DFT results

At the PBEsol+D3 level, the (110) surface of fluorite-type CuAl2 in #225 (8.1 Å thin film) (remark: doubtful) shows an average DOS within approximately ±0.2 eV of the Fermi level of 0.531 states/eV per atom.
At the rVV10 level, hexagonal GaTi2 in #194 shows an average DOS within approximately ±0.2 eV of the Fermi level of 1.185 states/eV per atom.
According to DFT-PBEsol, the (11-20) surface of rhombohedral GaSbP6 in #160 (18.2 Å thin film) has an average DOS within approximately ±0.2 eV of the Fermi level of 0.210 states/eV per atom.
At the r²SCAN+rVV10 level, a (110) film of Ni2MnSi (~8 Å thick) shows an average DOS within approximately ±0.2 eV of the Fermi level of 0.586 states/eV per atom, a degree of spin polarisation around E_F of -26.57 % and a largest atomic spin magnetic moment of 4.089 μ_B.
At the DFT (LDA) level, a (11-20) film of Si3C (≈8 Å thick, Si → Ge substitution at the outermost Si sites) shows an average DOS within approximately ±0.2 eV of the Fermi level of 0.276 states/eV per atom.
At the DFT-PBE level, orthorhombic AlGaTi2 in #47 shows an average DOS within approximately ±0.2 eV of the Fermi level of 0.840 states/eV per atom, an average Fermi velocity of 3.212 10⁵ m/s, a VRH shear modulus G of 68.85 GPa, a Young's modulus E in the Hill approximation of 172.7 GPa, a ν (Hill average) of 0.255 and a longitudinal wave speed c_L in a polycrystal of 6.473 km s⁻¹.
At the DFT-r2SCAN level, rhombohedral Hg2AsI in #160 shows an average DOS within approximately ±0.2 eV of the Fermi level of 0.063 states/eV per atom.
According to DFT-PBE, the (010) surface of monoclinic Ni2GeSi in #11 (3.4 Å thin film) has an average DOS within approximately ±0.2 eV of the Fermi level of 0.637 states/eV per atom.
At the AM05 level, the (10-10) surface of hexagonal dimagnesium stannide in #189 (9.7 Å thin film) shows an average DOS within approximately ±0.2 eV of the Fermi level of 0.421 states/eV per atom.
At the DFT (LDA) level, the (110) surface of cubic AlGaCu in #216 (8.1 Å thin film) (remark: doubtful) shows an average DOS within approximately ±0.2 eV of the Fermi level of 0.472 states/eV per atom.
According to DFT (LDA), orthorhombic Pt2GeSi in #51 has an average DOS within approximately ±0.2 eV of the Fermi level of 0.168 states/eV per atom.
At the DFT-PBE level, the (010) surface of Zr2CN in C2/m (8.2 Å film) shows an average DOS within approximately ±0.2 eV of the Fermi level of 0.312 states/eV per atom.